formula & space group & theory & CIELAB lightness L* & colour parameter a* & b* & C* value in CIELAB color space \\
\hline
orthorhombic Pd$_3$Au$_2$Ga$_8$ & Cmmm, No. 65 & r2SCAN & 84 & 1 & -1 & 2 \\
hexagonal TiWP & P-62m, No. 189 & r2SCAN & 81 & -3 & 4 & 5 \\
Ti2ReOs & Fm-3m & r2SCAN & 78 & 1 & 2 & 3 \\
tetragonal ScRh$_5$Al$_4$ & P4/mmm, No. 123 & r2SCAN & 73 & 4 & 1 & 4 \\
tetragonal Ba$_2$In$_3$Ga$_4$Sn & P-4m2, No. 115 & r2SCAN & 82 & 0.00 & -3 & 3 \\
FePd & Pmma & r2SCAN & 81 & -1 & 3 & 4 \\
rhombohedral BiSn$_3$Te$_4$ & R-3m, No. 166 & r2SCAN+rVV10 & 89 & 3 & -1 & 3 \\
rhombohedral LaNiCuZn & R3m, No. 160 & r2SCAN & 81 & 0.00 & 4 & 4 \\
hexagonal LaNiSi & P6$_3$/mmc, No. 194 & r2SCAN & 74 & 0.00 & 3 & 3 \\
CuPd6Pa & P4/mmm, No. 123 & r2SCAN & 76 & 3 & -3 & 5 \\
tetragonal Hf$_2$IrZn & P4/mmm, No. 123 & r2SCAN & 78 & -2 & 6 & 6 \\
tetragonal Rh$_2$CuZn$_3$ & P4/mmm, No. 123 & r2SCAN & 81 & -1 & 3 & 3 \\